Simulation summary

- Ga2ZnTeS3 (No. 1): r2SCAN meta-GGA Frohlich constant for electrons 0.498, conduction-band polaron binding energy 18 meV, electron polaron effective mass 0.25 m_e, hole–LO-phonon Fröhlich coupling αh 0.974, binding energy of the hole polaron 35 meV, mean energy of the longitudinal polar phonons 36 meV
- MoTl2O4 (No. 5): r2SCAN meta-GGA elastic constant C44 10.9 GPa, elastic constant C55 10.5 GPa, elastic constant C66 8.7 GPa, elastic constant C15 -1.3 GPa, elastic constant C25 -1.0 GPa, elastic constant C35 -3.4 GPa